r²SCAN on HSE06 geometries predicts that the (Sc_Si–F_C) defect complex in 4H-SiC (4H polytype, Si(h) and C(k) sites, q = -1, S = 1/2, symmetry ~Cs) has a combined contribution of all carbon atoms to the net spin magnetisation of 0.21 electrons, a combined contribution of all fluorine atoms to the net spin magnetisation of 0.05 electrons, a combined contribution of all scandium atoms to the net spin magnetisation of 0.21 electrons and a combined contribution of all silicon atoms to the net spin magnetisation of 0.53 electrons.

r²SCAN on HSE06 geometries predicts that Re on C's site in C (Fd-3m) (charge 0, spin 1/2, about D2d symmetry) has a combined contribution of all carbon atoms to the net spin magnetisation of 0.30 electrons and a combined contribution of all rhenium atoms to the net spin magnetisation of 0.70 electrons.